First-principles data

## surface formed when 12.5 F atoms per nm² are added to clean Ge(100) with p(2×2) dimer buckling, recoil ejection of F from the surface, kick along the outward normal to the F atom, which has 1 F-Ge bond to the surface and is outermost, 1.28 nm² cell at 0 K
DFT-r2SCAN results
remark: Bader's method divides the host's own bonds unreliably
mean Bader charge of the Ge bonded to it (before the kick): 1.31 e